HSE06 with r2SCAN's spin-orbit shift run on 2D heterostructure MoSe2/SnS finished: calculated band gap Eg of the bottom layer = 2.13 eV, calculated band gap Eg of the top layer = 1.79 eV
HSE06 with r2SCAN's spin-orbit shift run on 2D heterostructure PtTe2/MoxW1−xSe2 (x = 0.25) finished: calculated band gap Eg of the bottom layer = 1.74 eV, calculated band gap Eg of the top layer = 0.646 eV
HSE06 with r2SCAN's spin-orbit shift run on 2D heterostructure MgCl2/phosphorene finished: calculated band gap Eg of the bottom layer = 1.55 eV, calculated band gap Eg of the top layer = 7.44 eV
HSE06 with r2SCAN's spin-orbit shift run on 2D heterostructure MoO3/MoTe2 (remark: unreliable, as it has next to no gap) finished: calculated band gap Eg of the bottom layer = 1.37 eV, calculated band gap Eg of the top layer = 3.04 eV
HSE06 with r2SCAN's spin-orbit shift run on 2D heterostructure CaFI/BiTeI finished: calculated band gap Eg of the bottom layer = 1.17 eV, calculated band gap Eg of the top layer = 5.25 eV
HSE06 with r2SCAN's spin-orbit shift run on 2D heterostructure WSe2/MoSeTe finished: calculated band gap Eg of the bottom layer = 1.59 eV, calculated band gap Eg of the top layer = 1.72 eV
HSE06 with r2SCAN's spin-orbit shift run on MoSeTe on WSTe finished: calculated band gap Eg of the bottom layer = 1.65 eV, calculated band gap Eg of the top layer = 1.59 eV
HSE06 with r2SCAN's spin-orbit shift run on 2D heterostructure HfS3/In2Se3-oct finished: calculated band gap Eg of the bottom layer = 1.50 eV, calculated band gap Eg of the top layer = 1.94 eV
HSE06 with r2SCAN's spin-orbit shift run on SnSe on PtTeS (remark: unreliable, as it has next to no gap) finished: calculated band gap Eg of the bottom layer = 1.23 eV, calculated band gap Eg of the top layer = 1.51 eV
HSE06 with r2SCAN's spin-orbit shift run on BiTeBr on HfSSe finished: calculated band gap Eg of the bottom layer = 1.41 eV, calculated band gap Eg of the top layer = 1.41 eV
HSE06 with r2SCAN's spin-orbit shift run on 2D heterostructure Bi2Te2S/GaSe finished: calculated band gap Eg of the bottom layer = 2.98 eV
HSE06 with r2SCAN's spin-orbit shift run on 2D heterostructure InSe/PtSeS finished: calculated band gap Eg of the bottom layer = 2.11 eV, calculated band gap Eg of the top layer = 2.39 eV
HSE06 with r2SCAN's spin-orbit shift run on Mo0.75W0.25Te2 on MoSe2 finished: calculated band gap Eg of the bottom layer = 1.79 eV, calculated band gap Eg of the top layer = 1.33 eV
HSE06 with r2SCAN's spin-orbit shift run on 2D heterostructure PtO2/WSe2 finished: calculated band gap Eg of the bottom layer = 1.72 eV, calculated band gap Eg of the top layer = 3.43 eV
HSE06 with r2SCAN's spin-orbit shift run on 2D heterostructure MoSTe/GaGeTe finished: calculated band gap Eg of the bottom layer = 1.58 eV, calculated band gap Eg of the top layer = 1.49 eV
HSE06 with r2SCAN's spin-orbit shift run on Bi2Te2S on ZrNCl finished: calculated band gap Eg of the bottom layer = 2.88 eV